Calculated properties

* Cs2FeAuF6 in Fm-3m: PBE with spin-orbit coupling in second variation orbital moment at the site with the largest magnetic moment (PBE) -0.002 μB
* MnOsF7 in P3m1: PBE with spin-orbit coupling in second variation orbital moment at the site with the largest magnetic moment (PBE) 0.003 μB